DFT results

| Compound | System | Method | Remark | Share of the named motion in the band [%] |
|---|---|---|---|---|
| α-cristobalite SiO2(101) with 4.9 single silanols per nm² | band of the bend of OH bonded to Si (the higher in wavenumber of 2 such; one mode per cell) at the reacting site after the step O-HfCl3* + N2H4 → O-HfCl2(NHNH2)* + HCl (earlier: HfCl4 binds at O-H and loses Cl as HCl), 1.6 nm² cell | r2SCAN+rVV10 | the product may have lower forms | 78 |
| β-Si3N4(0001) with NH2 and NH coverages of 6.0 and 6.0 nm⁻² | band of the bend of NH bonded to two Si (the 4th highest in wavenumber of 4 such; one mode per cell) at the reacting site after the step N-HfCl3* + NH3 → N-HfCl2(NH2)* + HCl (earlier: HfCl4 binds at N-H and loses Cl as HCl), in-plane cell area of 1.5 nm² | r2SCAN+rVV10 | the product may have lower forms; less sure, as it couples to atoms that were held | 57 |